First-principles data

compound & system & theory & remark & outward kinetic energy left to the HfCl2O once it has escaped (estimated after a recoil of 20.13 eV) [eV] & outward kinetic energy left to the HfCl2O once it has escaped (estimated after a recoil of 22.06 eV) [eV] & outward kinetic energy left to the HfCl2O once it has escaped (estimated after a recoil of 34.59 eV) [eV] \\
\hline
hydroxylated monoclinic HfO$_2$($\bar{1}$11) (2.3 terminal and 2.3 bridging OH per nm²) with OH replaced by Cl at 3.1 per nm² & recoil ejection of Hf from the surface, kick along the outward normal to the Hf atom, which has 5 Hf-O and 2 Hf-Cl bonds to the surface and lies 1.83 Å below the highest atom, 1.31 nm² cell at 0 K & r2SCAN molecular dynamics & not checked against measurements & 0.64 & 3.50 & 13.16 \\